Computed values

[r2SCAN] UFe2As2 [I4/mmm], no spin: calculated energy gap = 0.00 eV
[HSE06] 4H-ZnS [P63mc]: calculated energy gap = 3.47 eV [lab value: band gap = 3.85 eV (4H)]
[HSE06] BaSrScAlPo5 [Pnma]: calculated energy gap = 1.17 eV
[GW (G0W0@r2SCAN)] ThSnF8 [Pmm2], start: r²SCAN: calculated energy gap = 7.50 eV
[HSE06] TlAsO3 [R-3]: calculated energy gap = 3.38 eV
[HSE06] KScSeS [P3m1]: calculated energy gap = 2.48 eV
[HSE06] CdBeO2 [Pna21]: calculated energy gap = 2.93 eV
[DD-r2SCANH with spin-orbit coupling] Ag2Si2O5 [Pc]: calculated energy gap = 4.49 eV